Simulation summary

bare TiN(100) vs. amorphous SiO₂ (4.1 OH nm⁻²), initial uptake of bis(cyclopentadienyl)dihydridomolybdenum after the inhibitor butanethiol (100 Pa; a layer with a one-molecule gap in each cell wherever it stays), precursor partial pressure 10 Pa
functional: transition-state theory on optB88-vdW//r2SCAN+rVV10 (no better than guessing on published processes)
remark: r2SCAN+rVV10 missed its lab check on sticking probabilities; first steps on ideal surfaces, not a film's selectivity; one patch of a glass that a learned potential made; the limits are for a further step that takes 1 s or no time; the slab has a lower form; this approach missed its lab check on selectivity; uptake on SiO2 may be too high; uptake on TiN(100) is rough
lower-bound log₁₀ uptake-rate ratio, TiN(100)/SiO₂, at 150 °C: -39.3
lower-bound log₁₀ uptake-rate ratio, TiN(100)/SiO₂, at 250 °C: -31.5
lower-bound log₁₀ uptake-rate ratio, TiN(100)/SiO₂, at 350 °C: -24.8
upper bound on log10(r_TiN(100)/r_SiO₂) at 150 °C: -27.7
upper bound on log10(r_TiN(100)/r_SiO₂) at 250 °C: -22.5
upper bound on log10(r_TiN(100)/r_SiO₂) at 350 °C: -19.0